GGA-PBEsol gives Ti₁₁SbAl₄C₈ (Pm, No. 6) (closely spaced impurity pair) a density of states within about 0.4 eV of the Fermi level of 0.366 states/eV per atom and an interaction energy of the pair (negative for attraction) of 0.158 eV.